Task: estimate the PBEsol on r2SCAN geometries result for an additional Ti atom in porous low-k organosilicate (SiCOH) containing two CH3 groups for every three Si (net charge +1, mean of the cells) (remark: not checked against measurements; the glass is a bond-switching model; a lower path may be missing; an electronic state is unsure).
Answer: barrier to migrate 10 Å from its lowest site 2.15 eV

Q: What does optB86b-vdW on r2SCAN geometries give for Si migration by the vacancy mechanism in MoP [P-6m2] (on Mo's site, paired with a vacancy of Mo) (remark: not checked against measurements; a structure wasn't relaxed in its final electronic state; activation energies built on it missed their lab check)?
A: The migration barrier (within the (001) plane) is 3.55 eV, the upper bound on the migration barrier (in all three dimensions) is 4.43 eV and the top of the highest hop in which the guest moves (above the lowest guest-vacancy pair) is 3.55 eV.

Task: estimate the ωB97M-V/SMD//B3LYP-D4 result for the aqueous oxidation of the Ge-Ge bond of Ge(OH)2-Ge on an edge of a ten-atom cage cut from germanium and capped with H, as on a (100) face (a cluster model of germanium) by peracetic acid (1 M etchant, +3 explicit H2O, multi-step oxidation) (remark: this method missed its lab check; B3LYP-D4 and ωB97M-V disagree, so the saddle may be misplaced; probably too high, as this functional overestimates saddles with a long O-O bond; ωB97M-V's barriers for Ge and SiGe are far above those from measured etch rates).
Answer: Gibbs energy barrier at 25 °C (largest rise from the reactants or any minimum reached first) 98.2 kJ/mol, log10 of the Eyring rate per bond in s⁻¹ (25 °C, 1 mol/L of etchant) -4.4 and log10 of the second-order Eyring rate constant per bond in L mol⁻¹ s⁻¹ (25 °C, dilute limit) -4.4

Task: estimate the DD-r2SCAN result for the complex formed by a Zn vacancy and an Ag-for-Zn substitution in wurtzite zinc oxide (net spin moment: 1 μB for charge -2, 0 μB for charge -3) (remark: the pair isn't bound at some charges; such values missed their lab check).
Answer: emission width at 0 K (hole capture at charge -3) 0.35 eV

Task: estimate the r2SCAN result for a Zn atom (bonded to 3 O; to 4 O without the defect; 2.29 Å from the defect) at an O vacancy holding two H (charge 0; as two H on metals; the missing O was bonded to 4 Zn; nearest metals Zn at 1.7 Å, Zn at 2.0 Å, Zn at 2.5 Å, Zn at 3.1 Å and Zn at 3.4 Å) in amorphous In-Zn oxide (In:Zn = 1:3) (remark: not checked against measurements; a learned potential made the glass; includes a lasting rearrangement of the glass; with the core hole its sign may differ).
Answer: initial-state Zn 1s binding-energy shift (relative to its element's mean in the defect-free film) 0.50 eV and initial-state Zn 1s binding-energy shift (relative to the same atom without the defect) 0.68 eV

Task: estimate the PBEsol on rescaled r2SCAN geometries result for the bound F–vacancy pair, with the vacancy on the Si site, in tetragonal tungsten disilicide [I4/mmm] (F coordination: 1 W + 4 Si) (remark: not checked against measurements).
Answer: binding energy of interstitial F to the vacancy (positive if they attract, without zero-point energy) 4.30 eV and binding energy of interstitial F to the vacancy (positive if they attract, with zero-point energy from r2SCAN) 4.33 eV

Q: What does r2SCAN give for Pt diffusion via vacancies in hexagonal niobium disilicide [P6$_{2}$22] (substitutional on the Si site, paired with V_Si)?
A: The Bader charge of Pt (in the lowest state) is -1.24 e, the magnetic moment of Pt (in the lowest state) is 0 μB, the relaxation volume (in the lowest state) is 1.4 Å³, the shortest Pt-Si distance (in the lowest state) is 2.53 Å and the shortest Pt-Nb distance (in the lowest state) is 2.61 Å.

Q: What does r2SCAN+rVV10 give for Ta(NMe2)5 adsorbed on bare Cu2O(111) (coverage 0.81 per nm², intact)?
A: The shortest bond from adsorbate C to surface Cu is 2.36 Å, the shortest bond from adsorbate Ta to surface O is 2.17 Å, the shortest bond from adsorbate N to surface Cu is 1.94 Å, the shortest bond from adsorbate H to surface Cu is 1.81 Å, the largest change in Ta-N bond length on adsorption is 0.351 Å and the largest change in C-H bond length on adsorption is 0.048 Å.

Q: What does r2SCAN+rVV10 give for the reaction Ti-O + H2 → Ti-H + H-O of one molecule with one Ti-O bond in SrTiO$_{3}$ glass (for one 1.79 Å Ti–O bond chosen for a low-energy transition state, attacked Ti bonded to 5 O, leaving O bonded to 1 Ti and 3 Sr at 108°, 119° and 131° to that bond) (remark: a learned potential made the glass; other bonds change too)?
A: The zero-point correction to the energy of the molecule beside the bond before it reacts (relative to the free gas and the empty glass) is 0.19 eV.

Task: estimate the result of a mean-field microkinetic model on RPBE//rev-vdW-DF2 (worse than guessing on published processes) for thermal ALD of NiAl on Al-terminated NiAl(100) from Ni(tmeda)Cl2, then AlCl3, then H2 (doses: 10 Pa for 2 s then 100 Pa for 10 s then 100 Pa for 10 s, with 5 s purges, tmeda: tetramethylethylenediamine) (remark: this model missed its lab check; growth from the precursor alone may be false; the precursor already loosens a ligand as it lands; the model has no sink for the precursor's carbon, so any that stays limits growth; the precursor may be bound too weakly, as this method favours another spin; no growth of NiAl; that may be false, as this functional puts deposition too far uphill).
Answer: net Al growth per cycle (100 °C) 0.00 atoms/nm² and net Ni growth per cycle (100 °C) 0.095 atoms/nm²

Q: What does HSE06 give for defect complex of an oxygen vacancy and an added nitrogen atom near the a-Hf$_{0.5}$Zr$_{0.5}$O$_{2}$/a-SiO$_{2}$ heterointerface (z = 1.2 Å into amorphous Hf$_{0.5}$Zr$_{0.5}$O$_{2}$, with z = 0 at interface 1) (remark: one site in one model; not checked against measurements)?
A: The binding energy (positive if bound) relative to a free N atom (charge 0 before and after) is 5.91 eV and the binding energy (positive if bound) relative to a free N atom (Fermi level at the CBM of amorphous Hf0.5Zr0.5O2) is 9.23 eV.

Task: estimate the r2SCAN+rVV10 result for a free-standing (01-12) film of 8 cation layers cut from α (corundum, R-3c) Al2O3 (indexed on a 4.8 × 4.8 × 13.0 Å cell, 2×2 cell, bare, doped with 1 La for Al per 97 Å² cell, dopants in the outermost cation layer) (remark: not checked against measurements).
Answer: solution energy (taking up hexagonal La2O3 and giving off corundum) -0.626 eV per La and change on doping in the vacuum-level step (face near the dopants minus far face) -1.32 eV

Q: What does r2SCAN+rVV10 give for a shorted capacitor of polar (Pca21) Hf0.5Zr0.5O2 (001) between Mo(110) electrodes (8 cation planes thick, ordered alloy, bcc Mo strained to fit the film, abrupt single-domain model, polarization counted from cubic fluorite, with Nb in place of the metal of the electrode's first plane at its top interface, polarized away from the top interface, at the interface that the polarization points away from) (remark: not checked against measurements)?
A: The distance from the film's outermost cations to the electrode's first plane is 2.93 Å, the buckling of the electrode's first plane is 0.21 Å, the Bader charge of the nearer half of the electrode is 4.80 e/nm², the mean Bader charge of the film's outermost O is -1.34 e and the greatest height of the film's O beyond its outermost cations is 1.66 Å.

Task: estimate the HISS result for a Ga vacancy near the interface of Al2SiO5 on GaN(0001) (1.5 Å into the GaN from interface 2, the N face, (000-1), of GaN against Al2SiO5, at a site bonded to 4 N, Fermi level at the VBM of GaN, against α-Ga) (remark: one site in one model; not converged with the cell's size; a hybrid's energy for a metal is a doubtful reference; not checked against measurements).
Answer: formation energy (charge -3) 14.95 eV

Task: estimate the PBEsol result for the band of the Mo-N stretch of N bonded to C and Mo (mixed with the C-N stretch of N bonded to C and Mo; rock of CH3 bonded to C; one mode per cell) at the reacting site after the step O-H* + Mo(NtBu)2(NMe2)2 → O-Mo(NtBu)2(NMe2)* + HNMe2 on α-cristobalite SiO$_{2}$(101) surface with 4.9 single silanol groups per nm² (simulation cell of 1.6 nm²) (remark: not checked against measurements; the product may have lower forms).
Answer: infrared intensity (per cell, field normal to the surface) 17 km/mol

Task: estimate the r2SCAN result for polar orthorhombic (Pca21) ZrO2 with La on 6.25% of the cation sites and Cl on 3.12% of the anion sites (stress-free, one quasi-random Zr30La2O62Cl2 cell) (remark: not checked against measurements).
Answer: lattice constant a 5.352 Å, lattice constant b 5.140 Å and lattice constant c 5.164 Å